First-principles data

With r²SCAN, we obtain for Ru$_2$HfIn (Fm$\bar{3}$m) an interband ε$_2$ at 0.5 eV of 57, an interband ε$_2$ at 0.75 eV of 11, an interband ε$_2$ at 1 eV of 21, an interband ε$_2$ at 1.25 eV of 11, an interband ε$_2$ at 1.5 eV of 13 and an interband ε$_2$ at 2 eV of 25.
With r²SCAN, we obtain for Ni8Sn (I4/mmm) an interband ε$_2$ at 3 eV of 10 and an interband ε$_2$ at 5 eV of 6.9.
With r²SCAN, we obtain for ScZrZnAl (P4mm) an interband ε$_2$ at 3 eV of 15 and an interband ε$_2$ at 5 eV of 5.5.
With r²SCAN, we obtain for Ca$_2$Ir$_3$AuGe$_4$ (P$\bar{4}$m2) an interband ε$_2$ at 0.5 eV of 76, an interband ε$_2$ at 0.75 eV of 59, an interband ε$_2$ at 1 eV of 46, an interband ε$_2$ at 1.25 eV of 39, an interband ε$_2$ at 1.5 eV of 26 and an interband ε$_2$ at 2 eV of 9.2.
With r²SCAN, we obtain for Y$_2$ScAu$_3$ (P4/mmm) an interband ε$_2$ at 3 eV of 7.8 and an interband ε$_2$ at 5 eV of 6.8.
Calculations on Ca$_3$Ni$_2$Ge$_7$ (Cmmm) with r²SCAN yield an interband ε$_2$ at 0.5 eV of 86, an interband ε$_2$ at 0.75 eV of 40, an interband ε$_2$ at 1 eV of 32, an interband ε$_2$ at 1.25 eV of 30, an interband ε$_2$ at 1.5 eV of 25 and an interband ε$_2$ at 2 eV of 16.
With r²SCAN, we obtain for Ag3Al5 (Cm) an interband ε$_2$ at 0.5 eV of 139, an interband ε$_2$ at 0.75 eV of 133, an interband ε$_2$ at 1 eV of 90, an interband ε$_2$ at 1.25 eV of 59, an interband ε$_2$ at 1.5 eV of 45 and an interband ε$_2$ at 2 eV of 28.
With r²SCAN, we obtain for La2Ni4InAs3 (P-4m2) an interband ε$_2$ at 3 eV of 9.6 and an interband ε$_2$ at 5 eV of 7.9.
With r²SCAN, we obtain for LaZn2Ge2 (I4/mmm) an interband ε$_2$ at 0.5 eV of 27, an interband ε$_2$ at 0.75 eV of 21, an interband ε$_2$ at 1 eV of 26, an interband ε$_2$ at 1.25 eV of 30, an interband ε$_2$ at 1.5 eV of 30 and an interband ε$_2$ at 2 eV of 21.
With r²SCAN, we obtain for MgZn10In (Pmmm) an interband ε$_2$ at 3 eV of 9.5 and an interband ε$_2$ at 5 eV of 1.7.
With r²SCAN, we obtain for LaNiGe$_2$ (Cmmm) an interband ε$_2$ at 0.5 eV of 45, an interband ε$_2$ at 0.75 eV of 34, an interband ε$_2$ at 1 eV of 29, an interband ε$_2$ at 1.25 eV of 23, an interband ε$_2$ at 1.5 eV of 20 and an interband ε$_2$ at 2 eV of 17.
With r²SCAN, we obtain for YCuGa$_3$ (I$\bar{4}$m2) an interband ε$_2$ at 3 eV of 20 and an interband ε$_2$ at 5 eV of 8.9.
Calculations on Y12Pd6Bi (Im-3) with r²SCAN yield an interband ε$_2$ at 0.5 eV of 40, an interband ε$_2$ at 0.75 eV of 41, an interband ε$_2$ at 1 eV of 37, an interband ε$_2$ at 1.25 eV of 30, an interband ε$_2$ at 1.5 eV of 27 and an interband ε$_2$ at 2 eV of 16.
Calculations on YRe$_2$ (P6$_3$/mmc) with r²SCAN yield an interband ε$_2$ at 0.5 eV of 69, an interband ε$_2$ at 0.75 eV of 72, an interband ε$_2$ at 1 eV of 49, an interband ε$_2$ at 1.25 eV of 49, an interband ε$_2$ at 1.5 eV of 39 and an interband ε$_2$ at 2 eV of 26.
With r²SCAN, we obtain for LaMg$_5$ (P6/mmm) an interband ε$_2$ at 0.5 eV of 77, an interband ε$_2$ at 0.75 eV of 54, an interband ε$_2$ at 1 eV of 39, an interband ε$_2$ at 1.25 eV of 37, an interband ε$_2$ at 1.5 eV of 34 and an interband ε$_2$ at 2 eV of 17.
With r²SCAN, we obtain for Y$_2$CuGe$_3$ (Fmmm) an interband ε$_2$ at 3 eV of 14 and an interband ε$_2$ at 5 eV of 9.3.